Task: estimate the HSE06-D3(BJ) on r²SCAN+rVV10 geometries result for untwisted (0°) bilayer GaS under in-plane interlayer translation from AbbA BccB to AbbA CaaC (with -4% biaxial strain applied, stacking notation starts at the bottom, capitals mark anions) (remark: not checked against measurements).
Answer: change in the electrostatic potential offset (upper vacuum plateau minus lower) 20.5 mV and switchable P_2D (half the absolute change in vertical dipole per area) 0.091 pC/m

Q: What does r²SCAN+rVV10 give for a bilayer of α-In2Se3-type Ga2Te3 (fourfold side down) sliding from AbBcA BcCaB to AbBcA CaAbC stacking (sites lettered from the bottom, anions in capitals) (remark: not checked against measurements; rough, as the gap is nearly or fully closed; a layer's own planes slip at some shifts, so it may keep its form only by symmetry)?
A: The change in the electrostatic potential offset (upper vacuum plateau minus lower) is 39.8 mV, the switchable P_2D (half the absolute change in vertical dipole per area) is 0.176 pC/m and the interlayer binding energy (in AbBcA BcCaB stacking) is 17.39 meV/Å².

Task: estimate the optB86b-vdW result for a bilayer of α-In2Se3-type Al2Se3 (fourfold side down) sliding from AbBcA BaAcB to AbBcA CbBaC stacking (stacking written from the bottom layer up, anion sites capitalized) (remark: not checked against measurements; rough, as the gap is nearly or fully closed).
Answer: change in the electrostatic potential offset (upper vacuum plateau minus lower) 10.2 mV and switchable P_2D (half the absolute change in vertical dipole per area) 0.045 pC/m

Task: estimate the rev-vdW-DF2 result for an antiparallel bilayer of H-WTe2 on ZrS2 sliding from AbC AcA to AbC BaB stacking (anion positions in capital letters, lowest plane first, strained to remove the lattice mismatch) (remark: not checked against measurements; rough, as the gap is nearly or fully closed).
Answer: change in the electrostatic potential offset (upper vacuum plateau minus lower) -70.8 mV and switchable P_2D (half the absolute change in vertical dipole per area) 0.313 pC/m

Task: estimate the optB86b-vdW result for a bilayer of GaSe-type Ga2SeTe (Te-Ga-Ga-Se from the bottom) on SnSe2 sliding from AbC AccA to AbC BaaB stacking (anion positions in capital letters, lowest plane first, strained to remove the lattice mismatch) (remark: not checked against measurements; rough, as the gap is nearly or fully closed).
Answer: change in the electrostatic potential offset (upper vacuum plateau minus lower) 9.4 mV and switchable P_2D (half the absolute change in vertical dipole per area) 0.041 pC/m

Q: What does HSE06-D3(BJ) on r²SCAN+rVV10 geometries give for a ZrS2-supported ZrSSe layer (S-Zr-Se bottom to top) under the AbC AbC → AbC BcA sliding transition (anion positions in capital letters, lowest plane first, strained to remove the lattice mismatch) (remark: not checked against measurements)?
A: The change in the electrostatic potential offset (upper vacuum plateau minus lower) is -6.3 mV and the switchable P_2D (half the absolute change in vertical dipole per area) is 0.028 pC/m.

Task: estimate the HSE06-D3(BJ) on r²SCAN+rVV10 geometries result for a PtSe2-supported PtSSe layer (Se-Pt-S bottom to top) under the AbC AbC → AbC BcA sliding transition (anion positions in capital letters, lowest plane first, strained to remove the lattice mismatch) (remark: not checked against measurements).
Answer: change in the electrostatic potential offset (upper vacuum plateau minus lower) -7.5 mV and switchable P_2D (half the absolute change in vertical dipole per area) 0.033 pC/m